DFT results

## V_O + N near the interface of a-Al2O3 on a-InGaZnO4, 0.6 Å into the amorphous Al2O3 from interface 1
HSE results
remark: one site in one model; a metastable level; the glass itself may hold the carrier; this method missed its lab check
(0/-1) charge transition level above the a-InGaZnO4 VBM: 1.63 eV

## N-decorated O vacancy near the interface of amorphous SiO2 on amorphous InGaZnO4 (interface model 2), 2.3 Å into the amorphous InGaZnO4 from interface 1
r²SCAN results
remark: one site in one model; one charge is only metastable; the glass itself may hold the carrier; includes a wider rearrangement of the stack; an unsure charge correction; the same calculation in HSE06 missed its lab check
(+3/+2) charge transition level above the a-InGaZnO4 VBM: -0.09 eV

## oxygen vacancy (V_O) close to the interface between amorphous HfO2 and amorphous InGaZnO4, 6.3 Å into the amorphous InGaZnO4 from interface 1, at a site bonded to 2 Ga + 1 In
HSE results
remark: one site in one model; the glass itself may hold the carrier; a nearby site is lower; a lower state of another sort isn't counted; includes a wider rearrangement of the stack; not converged with the cell's size; a lower structure may be missing; this method missed its lab check
(+2/0) charge transition level above the a-InGaZnO4 VBM: 2.40 eV
trap level (+2/0) below EC of a-InGaZnO4: 0.22 eV
(+2/0) charge transition level above the a-HfO2 VBM: 2.17 eV
trap level (+2/0) below EC of a-HfO2: 3.39 eV